Calculated properties

Calculations on hexagonal WTiSi<sub>2</sub> (tungsten titanium silicide) (space group P-6m2, No. 187) with DFT-PBE yield a lowest ω<sub>opt</sub>(Γ) (< 0 if imaginary) of 158.7 cm^-1.